First-principles data

PBE+D3(BJ) predicts that monoclinic MoReS₃Se in Pm has an a-axis length of 5.479 Å, a b-axis lattice constant of 3.143 Å, a lattice constant c of 12.26 Å, a mass density of 7.192 g/cm³, a mean nearest-neighbour (NN) spacing of 2.406 Å and a conventional unit-cell parameter β of 90.52 deg.
PBE+D3(BJ) predicts that a titanium-for-aluminum substitution (next to 2 Br, 1 Cl and 1 P) in monoclinic Al₂PCl₂Br in P2/m (substituted fraction x = 1/8) has an a-axis length of 6.707 Å, a b-axis lattice constant of 3.754 Å, a lattice constant c of 12.81 Å, a ⟨d⟩ from the doped site to its 4 NNs of 2.416 Å and a ΔV/V (per-atom volumes) of 0.327 %.